Computed values

Task: estimate the DFT-PBEsol result for rhombohedral Cd$_{4}$ZnS$_{4}$Se (R3m, no. 160) (+1.2% biaxial strain in the (0001) plane) (remark: doubtful).
Answer: mean high-frequency relative permittivity 6.683 and n$_{avg}$ (long-wavelength limit, mean over directions) 2.585